DFT results

Q: What does r²SCAN+D3(BJ) give for a neutral vacancy on the tin sublattice in trigonal Au2In6Sn (P-3m1) (36-atom host supercell)?
A: The DOS within ~0.4 eV of EF is 0.370 states/eV per atom.

Q: What does PBEsol give for carbon incorporated on the oxygen sublattice (site 2 of 4) in monoclinic CaGa4O7 (C2/c) (doped with 3.57% carbon)?
A: The net magnetic moment of the simulation cell (spin only) is 2 μ_B and the highest spin moment of any atom is 1.042 μ_B.

Task: estimate the MACE-MPA-0 (machine-learned potential) result for a neutral vacancy on the calcium sublattice in tetragonal Ca2AuCu (P4/mmm) (32-atom supercell, elemental reference states).
Answer: defect formation energy 1.83 eV

Task: estimate the HSE06 result for As substituting for O (site 1 of 4) in SrAl4O7 (C2/c) (1 in 28).
Answer: calculated gap between the highest occupied and lowest unoccupied levels 1.800 eV, net magnetic moment of the simulation cell (spin only) 1 μ_B and highest spin moment of any atom 0.349 μ_B

Q: What does mBEEF give for a (110)-oriented surface of orthorhombic Y3Cu2 (Cmmm) (4.2 Å thick film)?
A: The DOS within ~0.2 eV of EF is 1.081 states/eV per atom.

Q: What does HSE06 give for LaCo2Pt3 (Cmmm)?
A: The V/N is 17.7 Å³/atom.

Task: estimate the HSE06 result for the (101) surface of PdTl2 (I4/mcm) (8.7 Å film).
Answer: work function 3.88 eV

Task: estimate the PBEsol result for orthorhombic ordered Cd0.8Zn0.2S0.8Te0.2 (Imm2).
Answer: Debye temperature from elastic constants 214.0 K

Q: What does PBEsol+D3(BJ) give for copper incorporated on the cadmium sublattice in tetragonal ordered Mg0.5Cd0.25Zn0.25Te (I-42m) (1-in-4 replacement)?
A: The calculated width of the largest electronic gap close to EF is 1.320 eV and the calculated gap between the highest occupied and lowest unoccupied levels is 0.000 eV.

Task: estimate the HISS result for mercury incorporated on the indium sublattice in tetragonal Sr2Cu3InGe4 (P-4m2) (1-in-4 replacement).
Answer: DOS within ~0.4 eV of EF 0.265 states/eV per atom

Q: What does PBEsol give for a neutral Nb vacancy (14-fold site) in Ti4Nb3Pd (Pmmm) (32-atom cell)?
A: The DOS within ~0.4 eV of EF is 1.392 states/eV per atom.

Q: What does r2SCAN give for gold incorporated on the tin sublattice in ilmenite CdSnO3 (1-in-8 replacement)?
A: The net magnetic moment of the simulation cell (spin only) is 1 μ_B and the highest spin moment of any atom is 0.356 μ_B.

Q: What does r2SCAN give for the (110) surface of MoPt4 (I4/mmm) (5.8 Å film)?
A: The work function is 5.25 eV.

Q: What does GAM give for a neutral vacancy on the copper sublattice in tetragonal NbRh2Cu (P4/mmm) (32-atom supercell, elemental reference states) (remark: doubtful: it includes the strain energy of another functional's geometry)?
A: The defect formation energy is 2.37 eV.

Task: estimate the r2SCAN result for cadmium incorporated on the aluminum sublattice in cubic Cs2LiAlCl6 (Fm-3m) (1-in-4 replacement) (remark: doubtful: the moment doesn't fit the electron count, so bands are partly filled on this k-mesh).
Answer: net magnetic moment of the simulation cell (spin only) 0.561 μ_B and highest spin moment of any atom 0.039 μ_B

Task: estimate the B1WC result for Ga4Al3N5P2 (Cm) (remark: doubtful).
Answer: calculated width of the largest electronic gap close to EF 0.345 eV and calculated gap between the highest occupied and lowest unoccupied levels 0.345 eV

Q: What does HSE06 give for a (001)-oriented surface of tetragonal Cs4PtO4 (I4/m) (8.8 Å thick film) (remark: doubtful: this k-mesh is coarse for a metal)?
A: The E_vac − E_CBM is 2.10 eV.

Q: What does r2SCAN give for a (110)-oriented surface of cubic ZrTiMoPd (F-43m) (9.1 Å thick film)?
A: The ⟨dNN⟩ is 2.674 Å, the distance between the top and bottom atomic planes of the slab is 6.944 Å and the smallest interatomic separation is 2.626 Å.

Task: estimate the r2SCAN result for the neutral copper interstitial in tetragonal Rb2CdCl2Br2 (I4/mmm) (35-atom supercell, elemental reference states).
Answer: defect formation energy 2.37 eV

Q: What does r2SCAN give for a (110)-oriented surface of tetragonal Y2CoAl (P4/mmm) (4.8 Å thick film)?
A: The DOS within ~0.2 eV of EF is 0.730 states/eV per atom and the highest spin moment of any atom is 1.653 μ_B.

Q: What does r2SCAN give for a neutral vacancy on the gallium sublattice in tetragonal BaZn3Ga (I4mm) (25-atom host supercell)?
A: The average outward displacement of the defect's nearest neighbors is 0.510 Å and the largest host-atom relaxation distance is 0.549 Å.

Q: What does HISS give for a neutral strontium-on-lanthanum antisite (site 2 of 3) in tetragonal SrLa3Au4 (P4/mmm) (32-atom host supercell)?
A: The DOS within ~0.4 eV of EF is 0.593 states/eV per atom.

Task: estimate the PBEsol result for a (110)-oriented surface of tetragonal Fe4Pt4Ni (I4/mmm) (11.4 Å thick film).
Answer: DOS within ~0.2 eV of EF 1.004 states/eV per atom, DOS spin polarization near EF -54.79 % and highest spin moment of any atom 3.108 μ_B

Q: What does PBEsol give for chlorine incorporated on the fluorine sublattice in trigonal Sr2CN2F2 (P-3m1) (1-in-8 replacement)?
A: The calculated width of the largest electronic gap close to EF is 3.650 eV and the calculated gap between the highest occupied and lowest unoccupied levels is 3.650 eV.